Computed values

Q: What does rev-vdW-DF2 give for the elementary step H₂* → 2H* on Mo(110) with a H precoverage of 8.0 × 10¹⁴ atoms/cm² (simulation cell of 1.12 nm² in the surface plane)?
A: The r‡(H–H), breaking bond is 1.04 Å, the transition-state imaginary-mode wavenumber with immobile slab atoms, sign dropped is 694 cm^-1, the Q_ads^TS (Bader, net) is -0.30 e and the zero-point energy correction to the forward activation energy is -0.09 eV.

Q: What does B2GP-PLYP-D3(BJ)//ωB97X-D3(BJ) give for the gas-phase dissociation MeSH → CH3 + SH (parent molecule: methanethiol) (remark: not checked against measurements)?
A: The 0 K bond dissociation energy is 3.02 eV.

Task: estimate the DFT-HSE06 result for Re on Si's site in β-Si3N4 (P63/m) (net spin 1 μB at charge -4 and 2 μB at charge -5, in a metastable form at charge -5) (remark: one charge is never the lowest (negative U); an unsure charge correction; one charge would lose its carrier to a band).
Answer: (4−/5−) thermodynamic transition level above the valence band edge 5.85 eV and (4−/5−) thermodynamic transition level below the conduction band edge -0.09 eV

Q: What does HISS give for the O₂ interstitial in amorphous In-Zn oxide with a cation ratio of In:Zn = 1:5 (at a site beside a void where it rests at charge 0 as a triplet O2 molecule, with O bonded to Zn at 2.27 Å, and O bonded to Zn at 2.34 Å, Zn at 2.50 Å) (remark: a learned potential made the glass; not checked against measurements, and a related check on crystals missed; one site in one model)?
A: The effective electron correlation energy (U) is 1.12 eV.

Task: estimate the RPBE ΔSCF on r2SCAN+rVV10 geometries result for a Cl atom (bonded to Al, and to Ta of the surface; one of 2 alike) of intact adsorbed AlCl3 on bare cubic TaN(100), distorted (coverage 0.65 per nm²) (remark: not checked against measurements; the thin slab distorts; the surface is metastable, as it has a lower form; the slab is probably too thin, so it may be 0.4 eV off).
Answer: Cl 2p3/2 core-level shift (CLS) from Cl bound to Al in gas-phase AlCl₃ after conversion to the vacuum scale by adding the adsorbate-free surface's work function -2.69 eV

Q: What does scalar-relativistic ωB97M-V give for a neutral Zr atom interacting with a neutral Bi atom in vacuum (spin-polarized (unrestricted), lowest state found) (remark: unlike r2SCAN's)?
A: The difference between the numbers of majority- and minority-spin electrons at 0.4 Å is 1, the difference between the numbers of majority- and minority-spin electrons at 1.8 Å is 1 and the difference between the numbers of majority- and minority-spin electrons at 2 Å is 1.

Q: What does r2SCAN molecular dynamics give for a recoiling C atom in cubic C (Fd-3m) (primary knock-on atom with 4 bonds to C, directed along [-1 -0.48 0.9], 16° from head-on with a bonded neighbor, aimed 0.4 Å wide of the C atom 1.5 Å ahead, 184-atom system at 0 K) (remark: not checked against measurements)?
A: The total formation energy of the relaxed defects left by a recoil of 61.6 eV is 16.48 eV.

Task: estimate the PBEsol ΔSCF on r2SCAN+rVV10 geometries result for an O atom (bonded to Mo) of intact adsorbed MoO2Cl2 on AlN(10-10) (clean surface) (coverage 1.08 × 10¹⁴ cm⁻²) (remark: its lab check passed, but had no case like this; partly dissociated, with a bond stretched by over 18%; at best metastable, as a reacted form is lower; less sure, as electrons probably drifted into a level that the hole pulls down).
Answer: O 1s core ionization energy (relative to the vacuum level of the surface with no adsorbate, calibrated using one experimental peak) 536.29 eV

Task: estimate the RPBE//rev-vdW-DF2 result for the dissociation of adsorbed CH₃OH into adsorbed CH₂OH and H on the Co/Si-terminated CoSi(100) surface (remark: not checked against measurements).
Answer: reaction energy with each species adsorbed separately 0.51 eV

Q: What does rev-vdW-DF2 give for CCHCHC(CC)CC on Ru(10-11)?
A: The d(C_ads–Ru_surf), shortest is 2.02 Å and the longest C–C bond in the adsorbed species is 1.50 Å.

Task: estimate the r2SCAN+rVV10 result for B-substituted wurtzite GaN (12.5% cation-site substitution) (σ = 0, Ga₄₂B₆N₄₈ SQS (one configuration), lowest path found for P reversal of 48 f.u., no constraint on the path) (remark: not checked against measurements).
Answer: transition-state energy for polarization switching, relative to the initial polar state 111.8 meV per formula unit

Q: What does detailed balance with unit sticking on r2SCAN+rVV10//rev-vdW-DF2 give for NO adsorbed on Si-terminated ZrSi2(021) (axes c < a < b) (remark: the same calculation in rev-vdW-DF2 missed its lab check on binding energies; the surface itself rearranges)?
A: The log10 k_des (s⁻¹) at 200 °C is -13.2, the log10 k_des (s⁻¹) at 300 °C is -8.0 and the log10 k_des (s⁻¹) at 400 °C is -4.3.

Q: What does ωB97M-V//ωB97X-D3(BJ) give for the gas-phase dissociative ionization e⁻ + InBr3(py) → InBr2(py)⁺ + Br + 2 e⁻ (py: pyridine) (remark: not checked against measurements)?
A: The thermochemical threshold at 0 K is 9.74 eV.

Q: What does scalar-relativistic ωB97M-V give for a neutral Rb atom interacting with a neutral Os atom in vacuum (pair energy minus the sum of the isolated-atom energies, lowest state found) (remark: not checked against measurements)?
A: The interaction energy at a separation of 0.35 Å is 9544.5 eV, the interaction energy at a separation of 0.4 Å is 6562.2 eV, the interaction energy at a separation of 0.45 Å is 4624.4 eV, the interaction energy at a separation of 0.5 Å is 3286.2 eV, the interaction energy at a separation of 0.6 Å is 1730.3 eV and the interaction energy at a separation of 0.7 Å is 988.4 eV.

Q: What does scalar-relativistic ωB97M-V give for a neutral Rh atom interacting with a neutral Ba atom in vacuum (head-on approach along the lowest potential curve found, at the stated c.m. energy) (remark: not checked against measurements)?
A: The r_min at 1000 eV is 0.721 Å and the r_min at 3000 eV is 0.522 Å.

Task: estimate the r2SCAN+rVV10 result for the band of the Hf-O stretch of OH bonded to Hf (the 3rd highest in wavenumber of 3 such; 2 modes per cell) at the reacting site before the step Hf-O-H* + ZrCl4 → Hf-O-ZrCl3* + HCl (earlier: HfCl4 binds at O-H and loses Cl as HCl, then H2O replaces the grafted group's Cl with OH, releasing HCl (three times)) on hydroxylated α-cristobalite SiO₂(101) (single silanols, 4.9 OH/nm²) (lateral cell size 1.6 nm²) (remark: such values missed their lab check in r2SCAN+rVV10).
Answer: harmonic wave number of the lowest-energy mode in the band 536 cm^-1, harmonic wave number of the uppermost mode in the band 552 cm^-1, ν̃_harm (E ⊥ surface) 538 cm^-1 and infrared absorption wavenumber (harmonic approx., in-plane field) 546 cm^-1

Task: estimate the r2SCAN + T-matrix and Boltzmann transport result for Hᵢ in wurtzite BeO (direction-averaged, defect charge +1, carrier-phonon scattering not included) (remark: this method missed its lab check on dopants that give free carriers; the defect's scattering is probably a little low; rough, as an atom is too loosely held to be harmonic).
Answer: lattice heat conductivity for 1 × 10¹⁷ defects per cubic centimetre at room temperature 353 W/m·K, κph (T = 300 K, n_def = 1 × 10¹⁸ cm⁻³) 346 W/m·K, κ_lat(300 K) at a defect concentration of 1×10¹⁹ cm⁻³ 302 W/m·K, κL at room temperature with 1 × 10²⁰ defects/cm³ 165 W/m·K and lattice thermal conductivity at room temperature for a defect concentration of 1 × 10²¹ cm⁻³ 52.5 W/m·K

Q: What does r2SCAN+rVV10 give for the reaction O-H* + Hf(NEtMe)4 → O-Hf(NEtMe)3* + HNEtMe (Hf(NEtMe)4 = tetrakis(ethylmethylamido)hafnium) on amorphous Al₂O₃ with 7.2 OH/nm² (lateral cell area: 2.22 nm²) (remark: one patch of a glass that a learned potential made; the slab has a lower form)?
A: The newly formed Hf-O bond length in the product is 2.29 Å.

Task: estimate the r2SCAN + Boltzmann transport with a constant mean free path result for LaNiSi (I41md) (r2SCAN structure) (remark: this method missed its lab check; a component's sign depends on the scattering that is assumed).
Answer: weak-field ordinary Hall coefficient at 295 K with the magnetic field along the a axis 2.92 ×10⁻¹⁰ m³/C, initial slope dρ_H/dB of the ordinary Hall resistivity at 295 K for B ∥ c (negative if electron-like) -1.15 ×10⁻¹⁰ m³/C and orientationally averaged weak-field ordinary Hall coefficient at 295 K 1.56 ×10⁻¹⁰ m³/C

Q: What does DFT-r2SCAN give for a free-standing 0.46 nm diameter [100] nanowire of tetragonal Mo₂N (I4₁/amd) (6 atoms per unit cell, composition Mo₄N₂, T = 300 K, transport along the wire axis) (remark: not checked against measurements; magnetic here, unlike the bulk, perhaps spuriously; another spin state competes)?
A: The ballistic conductance is 2.31 G₀, the area-specific ballistic conductance G_bal/A is 1.06 ×10¹⁵ S/m², the conductance per unit cross section relative to bulk in the ballistic limit is 1.15, the CRTA conductivity divided by the bulk value at identical τ is 1.57 and the percentage of ballistic conductance carried by majority-spin electrons is 43 %.

Q: What does transition-state theory on rev-vdW-DF2//r2SCAN+rVV10 give for the reaction MoCl5 → MoCl4* + Cl* at a full inhibitor layer of acetic acid (bound by AcOH + OH* → C2H3O2* + H2O; 5.7 per nm²) on wurtzite CoO(0001) with 5.7 bridging OH per nm² (a model of cobalt's native oxide) (1.40 nm² cell, gas at 10 Pa) (remark: not checked against measurements; a higher saddle may lie on the way; from a constrained structure, not a true saddle; its electronic state is in doubt; the adsorbed precursor is ionized, so this holds only at about one per cell; the constraint may raise the top; this method nearly closes the oxide's gap; with estimated vibrations)?
A: The log10 of the first-order rate constant for reaction of the adsorbed species, in s⁻¹, at 400 °C is -9.6.

Q: What does B3LYP-D4/C-PCM give for the third transition state in the aqueous cleavage of the Si-F bond of Si(OH)3-F by water (helped by NH4⁺) (3 further explicit waters, etchant at 1 mol/L, associative path; at this point: Si-F breaks and 2 H transfers)?
A: The Si–F distance to the leaving group is 2.154 Å and the magnitude of the imaginary vibrational frequency is 177 cm^-1.

Q: What does r2SCAN+rVV10//rev-vdW-DF2 give for the reaction Rh(CH2CHCH2)2* → Rh(CH2CHCH2)(CH2CCH2)* + H* on Si-terminated MnP-type RhSi(011) (axes b < a < c) (remark: this method puts whole depositions too far uphill)?
A: The reaction energy with each species adsorbed separately is -0.09 eV.

Task: estimate the DD-RSH-CAM + a hydrogenic model with r2SCAN's band mass result for Ge on Te's site in trigonal Te (P3121) (remark: an unsure finite-size correction; spin-orbit coupling matters here, and is left out; this method missed its lab check).
Answer: (−/2−) thermodynamic transition level above the valence band edge 0.00 eV and (−/2−) thermodynamic transition level below the conduction band edge 0.44 eV

Task: estimate the DFT-r2SCAN result for an O atom (bonded to 3 In and 1 Zn; 3.86 Å from the defect) at interstitial H (charge -1; as H on metal; nearest metals In at 1.7 Å, In at 3.1 Å, In at 3.3 Å, Ga at 3.6 Å and Zn at 3.7 Å) in amorphous In-Ga-Zn oxide (In:Ga:Zn = 3:1:2) (remark: such values missed their lab check; a learned potential made the glass; usually not the lowest form at this charge).
Answer: ¹⁷O quadrupole coupling C_Q (eQV_zz/h) -3.43 MHz and η (EFG) 0.82

Q: What does r2SCAN+rVV10 with HSE06 band edges give for Rh_{Sn} in alpha-SnO (dopant-favourable growth limit, (Δμ_Rh, Δμ_Sn) = (-1.33, 0) eV with respect to the elements) (remark: an unsure finite-size correction; the defect may not keep this charge in a larger cell; not checked against measurements)?
A: The formation energy at the VBM for charge state +1 is 4.61 eV.

Q: What does LAK on r2SCAN geometries give for an O atom (neighbours Ga at 1.88 Å (which has 4 O), In at 2.11 Å (5 O), In at 2.25 Å (6 O); 3.24 Å from the defect) at an O vacancy holding one H (charge -1; as H on metal; the missing O was bonded to 2 In and 2 Zn; nearest metals Zn at 2.0 Å, Zn at 2.1 Å, In at 2.1 Å, In at 2.3 Å and In at 3.7 Å) in amorphous multicomponent oxide with In, Ga and Zn cations in a mole ratio of 5:1:6 (remark: such values missed their lab check; a learned potential made the glass; metals trap two of the electrons, and in HSE06 such forms are almost never as stable as charge +1; includes a lasting rearrangement of the glass)?
A: The ¹⁷O quadrupole coupling C_Q (eQV_zz/h) is 2.34 MHz and the η (EFG) is 0.70.

Q: What does DFT-PBEsol give for yttrium-doped wurtzite AlN, 16.7% of cation sites, column-ordered along the c direction (Al₄₀Y₈N₄₈ supercell, cell shape and volume relaxed to zero stress)?
A: The static dielectric constant perpendicular to c at fixed strain is 9.81 and the static relative permittivity εr along c at constant strain is 11.80.

Q: What does DFT-PBEsol give for Co on Ir's site at the 1/2⟨110⟩ edge dislocation in Ir (Fm-3m) (Burgers vector 1/2⟨110⟩, line along ⟨112⟩, glide plane (111), one defect per 9.4 Å of line) (remark: the same calculation in r2SCAN missed its lab check in other metals)?
A: The Eb to the dislocation, positive if attractive is 0.49 eV.

Task: estimate the harmonic transition-state theory on RPBE//rev-vdW-DF2 result for splitting of chemisorbed SiClF₃ into adsorbed SiF₃ and a chlorine adatom on Si-terminated NiSi₂(111) (remark: the reactant is unbound in this method, so this means little).
Answer: base-10 logarithm of the forward reaction rate constant in s⁻¹ at 200 °C 1.6, base-10 logarithm of the forward reaction rate constant in s⁻¹ at 300 °C 3.4 and base-10 logarithm of the forward reaction rate constant in s⁻¹ at 400 °C 4.7

Task: estimate the rev-vdW-DF2 result for interstitial oxygen just below the Al/Sc-terminated (111) surface of Al₃Sc (weakest-bound O at 10.3 atoms/nm² (9/cell), most stable subsurface site at depth ≤ 2.15 Å, others still adsorbed) (remark: the layer reconstructs the surface, and other reconstructions may be lower).
Answer: lowest of the three O normal-mode frequencies in a rigid host 358 cm^-1, O vibrational frequency (second highest of three modes, frozen lattice) 449 cm^-1 and highest of the three O normal-mode frequencies in a rigid host 616 cm^-1

Task: estimate the scalar-relativistic r2SCAN result for a neutral Mo atom interacting with a neutral Xe atom in vacuum (spin-polarized (unrestricted), lowest state found).
Answer: ⟨S^2⟩ at 0.35 Å separation 0.00, ⟨S^2⟩ at 0.4 Å separation 2.01, ⟨S^2⟩ at 0.45 Å separation 6.01, ⟨S^2⟩ at 0.5 Å separation 6.01, ⟨S^2⟩ at 0.6 Å separation 2.01 and ⟨S^2⟩ at 0.7 Å separation 2.03